Calculated properties

Task: estimate the PET-OMat-S (machine-learned potential) result for a (100) slab of ZrCoSi (Pnma) (d_slab = 12.8 Å).
Answer: surface energy 2.17 J/m2